formula & case & functional & remark & result \\
\hline
a free-standing (010) film of 6 cation layers cut from monoclinic (P21/c) Hf0.5Zr0.5O2 & Hf and Zr in alternate planes, with 1 HCl taken up on each face per 27 Å² cell & HSE06 on r2SCAN+rVV10 geometries & not checked against measurements & surface energy (mean of both faces, relative to the crystal and free HCl at 0 K) 0.75 J/m²; energy relative to the bulk monoclinic (P21/c) phase and free HCl at 0 K 206.9 meV per cation; energy change from the bare film (per HCl taken up, negative if favorable) -1.005 eV \\
unsupported (101) nanosheet comprising 5 cationic layers of t-HfO$_{2}$ (P42/nmc) & top and bottom surfaces each with 4 O swapped for as many NH per 45 Å², Miller indices of the 3.6 × 3.6 × 5.2 Å cell & r2SCAN+rVV10 & not checked against measurements; it may have no barrier to the lower form; only metastable & surface energy (mean of both faces, relative to the crystal and free NH3 and H2O at 0 K) 3.15 J/m²; energy relative to the bulk monoclinic (P21/c) phase and free NH3 and H2O at 0 K 1005.5 meV per cation; energy change from the bare film (per O replaced by NH, taking up NH3 and giving off H2O, negative if favorable) 1.108 eV; energy above the lowest structure found for this film 17 meV per cation \\
vacuum-separated ZrO$_{2}$ (-111) slab containing 5 cation layers and constructed from the monoclinic structure (space group P21/c) & double-sided HCl adsorption, 1 per side per 44 Å² cell & LDA on r2SCAN+rVV10 geometries & not checked against measurements & surface energy (mean of both faces, relative to the crystal and free HCl at 0 K) 0.50 J/m²; energy relative to the bulk monoclinic (P21/c) phase and free HCl at 0 K 138.1 meV per cation; energy change from the bare film (per HCl taken up, negative if favorable) -2.202 eV \\